Calculated properties

r²SCAN run on orthorhombic Al4HfZrO10 [No. 38] (remark: doubtful: the cell and its end members may not have kept one structure) finished: formation energy referenced to the Cmcm phases of Al2ZrO5 and Al2HfO5 = 0.122 meV/atom